Computed values

formula	symmetry	case	theory	result
ordered Ta$_{0.5}$Nb$_{0.5}$B$_{2}$	No. 191	1/1 superlattice	DFT-PBEsol	formation energy from the elements -0.8 eV/atom
RuCoFeGe	No. 216	1/1 superlattice	HISS	mean atomic volume 13 Å³/atom
zinc-blende Si$_{0.5}$Ge$_{0.5}$	-	-	DFT-PBEsol	Vickers hardness H$_{V}$ from an empirical formula 8.686 GPa; longitudinal sound speed in the polycrystalline material 6.337 km/s; transverse elastic wave velocity in the polycrystal 3.822 km/s; Debye temperature derived from elastic moduli 454.3 K
Mn2CoNiSi2	P21/c	2 + 2 superlattice	PBEsol+DMFT	largest persistent d-electron local moment in the paramagnet 2.539 μB; max. d-shell μ$_{inst}$ 2.960 μB
BiSbNb$_{2}$O$_{8}$	No. 8	1/1 superlattice	SevenNet-l3i5 (machine-learned potential)	formation energy from the elements -2.0 eV/atom
PdLuLiGe	No. 216	-	DFT-HSE06	formation energy from the elements -0.8 eV/atom
SnNiCo	No. 63	-	DFT-PBEsol	net magnetic moment μ 0.3 Bohr magnetons per atom
Cu$_{2}$MgSr	No. 123	-	SCAN+rVV10	density of states N(E) averaged over approximately E$_{F}$ ± 0.4 eV 0.430 states/eV per atom
BiSn$_{2}$Cu$_{4}$Sb	No. 187	2/2 superlattice	PET-MAD-S 1.6 (machine-learned potential)	formation energy from the elements 0.0 eV/atom
SmLiTeSe	No. 160	1/1 superlattice	DFT-HSE06	net magnetic moment μ 1.2 Bohr magnetons per atom
Ni$_{3}$PtFeMn	No. 47	1/1 superlattice	DFT-PBEsol	net magnetic moment μ 1.3 Bohr magnetons per atom
CuCo$_{2}$Ru$_{3}$	No. 156	-	MACE-MPA-0 (machine-learned potential)	incompressibility 222 GPa